Calculated properties

orthorhombic NiSi (Pnma), (001) facet, film 11.3 angstroms in thickness by SevenNet-l3i5 (machine-learned potential) -> surface energy σ 1.69 J m⁻²
IrPtGeSi (P21/m), (010) facet, film 5.4 angstroms in thickness by LDA (remark: doubtful: it includes the strain energy of another functional's geometry) -> surface energy σ 1.98 J m⁻²
MnZnPd2 (Pmmm), (110) facet, film 9.0 angstroms in thickness by PW91 (remark: doubtful: it includes the strain energy of another functional's geometry) -> surface energy σ 1.21 J m⁻²
FeSi-type AuBe, (001) facet, film 11.6 angstroms in thickness by PET-OMAD-S (machine-learned potential) -> surface energy σ 1.32 J m⁻²
W2MoSi6 (C2/m), (100) facet, film 11.7 angstroms in thickness by WC (remark: doubtful: it includes the strain energy of another functional's geometry) -> surface energy σ 2.71 J m⁻²
WTiO4 (I-4m2), (100) surface, 7.9 Å film by r2SCAN (remark: doubtful: it includes the strain energy of another functional's geometry) -> surface energy σ 1.03 J m⁻²
PdNiGeSi (Pmn21), (100) facet, film 7.0 angstroms in thickness by MACE-MPA-0 (machine-learned potential) -> surface energy σ 1.31 J m⁻²
Cd5S2Se2Te (Imm2), (100) facet, film 6.4 angstroms in thickness by rev-vdW-DF2 (remark: doubtful: it includes the strain energy of another functional's geometry) -> surface energy σ 0.44 J m⁻²
NaYbS2 (R-3m), (11-20) surface, 7.7 Å film by PBEsol -> surface energy σ 0.89 J m⁻²
ThTi2O6 (C2/m), (010) facet, film 5.7 angstroms in thickness by PBEsol -> surface energy σ 1.04 J m⁻²
rocksalt HfN (Fm-3m), (110) facet, film 12.7 angstroms in thickness by BLYP (remark: doubtful: it includes the strain energy of another functional's geometry) -> surface energy σ 2.28 J m⁻²
CaSb2 (P21/m), (010) facet, film 8.6 angstroms in thickness by PBE -> surface energy σ 0.46 J m⁻²
CoNiAl2 (P21), (100) facet, film 13.8 angstroms in thickness by PBE -> surface energy σ 1.79 J m⁻²
AgFeAs (P4/nmm), (001) facet, film 18.3 angstroms in thickness by LDA (remark: doubtful) -> surface energy σ 1.01 J m⁻²
In2PSb (P3m1), (11-20) facet, film 8.9 angstroms in thickness by revPBE+D3(BJ) (remark: doubtful: it includes the strain energy of another functional's geometry) -> surface energy σ 0.58 J m⁻²
W2MoN3 (P-6m2), (11-20) facet, film 5.7 angstroms in thickness by r2SCAN (remark: doubtful: it includes the strain energy of another functional's geometry) -> surface energy σ 1.91 J m⁻²
HfZrS4 (I-4m2), (100) facet, film 7.6 angstroms in thickness by PBE -> surface energy σ 0.35 J m⁻²
InAlO3 (R3c), (11-20) surface, 10.2 Å film by revPBE+D3(BJ) (remark: doubtful: it includes the strain energy of another functional's geometry) -> surface energy σ 1.78 J m⁻²
Mn2SiGe (P21), (100) facet, film 13.8 angstroms in thickness by r2SCAN (remark: doubtful: it includes the strain energy of another functional's geometry) -> surface energy σ 1.35 J m⁻²
rock-salt ZrN (Fm-3m), (001) surface, 6.8 Å film by PBEsol -> surface energy σ 1.60 J m⁻²
Au (Fm-3m), (111) surface, 7.1 Å film by EAM (force field) -> surface energy σ 1.17 J m⁻²; vs experiment: Au (Fm-3m): mean surface energy = 1.37 J/m² (in ultra high vacuum or helium)
Ni2MnGa (I4/mmm), (100) facet, film 7.5 angstroms in thickness by r2SCAN (remark: doubtful: it includes the strain energy of another functional's geometry) -> surface energy σ 1.93 J m⁻²
HfTiO4 (P-421m), (100) surface, 7.0 Å film by LDA -> surface energy σ 1.38 J m⁻²
α-Ga2O3, (0001) facet, film 9.0 angstroms in thickness by r2SCAN (remark: doubtful: it includes the strain energy of another functional's geometry) -> surface energy σ 1.51 J m⁻²
Hg (P6/mmm), (11-20) facet, film 11.2 angstroms in thickness by PET-OMat-S (machine-learned potential) -> surface energy σ 0.05 J m⁻²
MnNiAl2 (P4/mmm), (110) facet, film 7.8 angstroms in thickness by PET-OMat-S (machine-learned potential) -> surface energy σ 1.72 J m⁻²
Sn2SiC (R3m), (11-20) facet, film 5.8 angstroms in thickness by r2SCAN -> surface energy σ 0.78 J m⁻²
Pb2TeS (P4/mmm), (110) facet, film 12.6 angstroms in thickness by LDA (remark: doubtful: it includes the strain energy of another functional's geometry) -> surface energy σ 0.20 J m⁻²
Ru2CoCu (Pmmm), (110) facet, film 4.2 angstroms in thickness by PBEsol (remark: doubtful) -> surface energy σ 2.16 J m⁻²
PbSbS2Br (C2/m), (100) facet, film 20.5 angstroms in thickness by PBE (remark: doubtful: it includes the strain energy of another functional's geometry) -> surface energy σ 0.15 J m⁻²
L10 NiPt, (101) facet, film 8.7 angstroms in thickness by PBE -> surface energy σ 1.66 J m⁻²
NbSn2 (Fddd), (010) surface, 9.8 Å film by r2SCAN (remark: doubtful: it includes the strain energy of another functional's geometry) -> surface energy σ 1.18 J m⁻²